First-principles data

r2SCAN gives CrSrO3 [No. 127] a Néel point of 218 K, a T_ord (mean field) of 352 K, a paramagnetic Curie–Weiss temperature of -431 K, an energy width of the spin-wave spectrum of 106 meV, a maximum magnon propagation speed of 56 km/s and a smallest spin wave velocity of 23 km/s. Measurements on CrSrO3 (tetragonal perovskite, P4/mmm) find a Néel temperature of 40 K (approximate; minority tetragonal phase). r2SCAN+rVV10 gives BaTe2 [No. 62] a 5p-projected electron count per Ba site in the occupied bands of 6.0, a centre of gravity of the occupied Ba 5p states with respect to the top of the valence band of -13.06 eV, a 5s-projected electron count per Te site in the occupied bands of 1.9, a centre of gravity of the occupied Te 5s states with respect to the top of the valence band of -10.45 eV, a 5p-projected electron count per Te site in the occupied bands of 4.7 and a centre of gravity of the occupied Te 5p states with respect to the top of the valence band of -2.04 eV.